Sr$_2$ZrO$_4$ (space group Pbam, orthorhombic); r²SCAN with HSE06 band edges (remark: only lower bounds); p-type pinning energy E$_{pin}$(p) − E$_{VBM}$ 1.09 eV; n-type doping limit (E$_{CBM}$ − E$_F$) 0.19 eV
Hf$_3$SiO$_8$ (space group I-42m, tetragonal); r²SCAN with HSE06 band edges; p-type pinning energy E$_{pin}$(p) − E$_{VBM}$ 1.55 eV; n-type doping limit (E$_{CBM}$ − E$_F$) 1.04 eV
Ga(IO$_3$)$_3$ (gallium iodate) (space group P6$_3$, hexagonal); r²SCAN with HSE06 band edges; p-type pinning energy E$_{pin}$(p) − E$_{VBM}$ 1.70 eV; n-type doping limit (E$_{CBM}$ − E$_F$) 1.29 eV
BeSeO$_3$·H$_2$O (space group P2$_1$2$_1$2$_1$, orthorhombic); r²SCAN with HSE06 band edges (remark: only lower bounds); p-type pinning energy E$_{pin}$(p) − E$_{VBM}$ 1.23 eV; n-type doping limit (E$_{CBM}$ − E$_F$) 2.56 eV
K$_2$LiGaF$_6$ (space group Fm-3m, cubic); r²SCAN with HSE06 band edges (remark: only lower bounds); p-type pinning energy E$_{pin}$(p) − E$_{VBM}$ 0.35 eV; n-type doping limit (E$_{CBM}$ − E$_F$) 1.95 eV
majindeite (Mg$_2$Mo$_3$O$_8$); r²SCAN with HSE06 band edges (remark: only lower bounds); p-type pinning energy E$_{pin}$(p) − E$_{VBM}$ 1.03 eV; n-type doping limit (E$_{CBM}$ − E$_F$) -0.47 eV
CaAl2Si2-type BaMg$_2$As$_2$; r²SCAN+rVV10 with HSE06 band edges; p-type pinning energy E$_{pin}$(p) − E$_{VBM}$ -0.05 eV; n-type doping limit (E$_{CBM}$ − E$_F$) -0.70 eV
15R-ZnS (space group R3m); r²SCAN with HSE06 band edges; p-type pinning energy E$_{pin}$(p) − E$_{VBM}$ -0.37 eV; n-type doping limit (E$_{CBM}$ − E$_F$) 0.19 eV
RhGeTe (space group Pbca, orthorhombic); r²SCAN with HSE06 band edges; p-type pinning energy E$_{pin}$(p) − E$_{VBM}$ -0.15 eV; n-type doping limit (E$_{CBM}$ − E$_F$) -0.73 eV
NaErS2 (space group R-3m); r²SCAN with HSE06 band edges; p-type pinning energy E$_{pin}$(p) − E$_{VBM}$ 0.50 eV; n-type doping limit (E$_{CBM}$ − E$_F$) -0.49 eV
Cu$_6$Zn$_3$As$_4$S$_{12}$ (space group R3, rhombohedral); r²SCAN with HSE06 band edges; p-type pinning energy E$_{pin}$(p) − E$_{VBM}$ -0.11 eV; n-type doping limit (E$_{CBM}$ − E$_F$) 1.35 eV
Cu$_2$HfSe$_3$ (space group C2/m, monoclinic); r²SCAN with HSE06 band edges; p-type pinning energy E$_{pin}$(p) − E$_{VBM}$ 0.07 eV; n-type doping limit (E$_{CBM}$ − E$_F$) 0.64 eV
LiCuCO$_3$ (space group P2$_1$/c, monoclinic); r²SCAN with HSE06 band edges (remark: only lower bounds); p-type pinning energy E$_{pin}$(p) − E$_{VBM}$ -0.72 eV; n-type doping limit (E$_{CBM}$ − E$_F$) 2.55 eV
Zn$_3$BeTe$_4$ (space group P-43m, cubic); r²SCAN+rVV10 with HSE06 band edges; p-type pinning energy E$_{pin}$(p) − E$_{VBM}$ -0.69 eV; n-type doping limit (E$_{CBM}$ − E$_F$) 1.06 eV
alpha-KHF2 (space group I4/mcm); r²SCAN with HSE06 band edges (remark: only lower bounds); p-type pinning energy E$_{pin}$(p) − E$_{VBM}$ 0.88 eV; n-type doping limit (E$_{CBM}$ − E$_F$) 3.23 eV
half-Heusler ZrCoBi; r²SCAN with HSE06 band edges; p-type pinning energy E$_{pin}$(p) − E$_{VBM}$ -0.02 eV; n-type doping limit (E$_{CBM}$ − E$_F$) -0.33 eV
GaAl$_3$Sb$_4$ (space group P-43m, cubic); r²SCAN+rVV10 with HSE06 band edges; p-type pinning energy E$_{pin}$(p) − E$_{VBM}$ -0.56 eV; n-type doping limit (E$_{CBM}$ − E$_F$) -0.42 eV
Ag2Ti4O9 (space group C2/m); r²SCAN with HSE06 band edges; p-type pinning energy E$_{pin}$(p) − E$_{VBM}$ 0.97 eV; n-type doping limit (E$_{CBM}$ − E$_F$) 1.93 eV
inverse perovskite Sr$_3$GeO (space group Pnma, orthorhombic); r²SCAN+rVV10 with HSE06 band edges; p-type pinning energy E$_{pin}$(p) − E$_{VBM}$ -0.78 eV
scheelite-type scandium vanadate; r²SCAN with HSE06 band edges (remark: only lower bounds); p-type pinning energy E$_{pin}$(p) − E$_{VBM}$ 1.58 eV; n-type doping limit (E$_{CBM}$ − E$_F$) 0.28 eV
AgZn$_3$InS$_5$ (space group P1, triclinic); r²SCAN with HSE06 band edges; p-type pinning energy E$_{pin}$(p) − E$_{VBM}$ 0.73 eV; n-type doping limit (E$_{CBM}$ − E$_F$) 0.62 eV
ZnAlON (space group Pmc2$_1$, orthorhombic); r²SCAN with HSE06 band edges; p-type pinning energy E$_{pin}$(p) − E$_{VBM}$ 1.58 eV
cubic pyrochlore yttrium pyrogermanate; r²SCAN with HSE06 band edges; p-type pinning energy E$_{pin}$(p) − E$_{VBM}$ 1.29 eV; n-type doping limit (E$_{CBM}$ − E$_F$) 0.81 eV
MgCd$_2$Se$_2$S (space group Cmc2$_1$, orthorhombic); r²SCAN+rVV10 with HSE06 band edges; p-type pinning energy E$_{pin}$(p) − E$_{VBM}$ 0.03 eV; n-type doping limit (E$_{CBM}$ − E$_F$) -0.55 eV